Calculated properties

| Formula | Symmetry | measured | Functional | Remark | Formation enthalpy [eV atom⁻¹] |
|---|---|---|---|---|---|
| In$_6$Al$_2$Te$_7$S | Amm2 | - | DFT (PBEsol) | - | -0.34 |
| CsSnI$_2$Cl | P4/mmm | - | revTPSS | doubtful: it includes the strain energy of another functional's geometry | -1.21 |
| alpha-titanium(III) chloride | - | formation enthalpy = -1.79 eV/atom (α, BiI3 type) | SevenNet-l3i5 (machine-learned potential) | doubtful: it includes the strain energy of another functional's geometry | -1.62 |
| MgHg3Te4 | I-42m | - | DFT (PBEsol) | - | -0.32 |
| HfZr$_3$C$_4$ | Cmmm | - | DFT (PBEsol) | doubtful: it includes the strain energy of another functional's geometry | -0.95 |
| Sc$_2$GeSiO$_7$ | Cm | - | DFT (PBE) | - | -2.85 |
| Nb$_2$W$_3$Mo$_2$ | C2/m | - | DFT (PBE) | doubtful: it includes the strain energy of another functional's geometry | -0.02 |
| Mg$_4$SnGeO$_4$Se$_4$ | Cm | - | DFT (PBEsol) | - | -1.45 |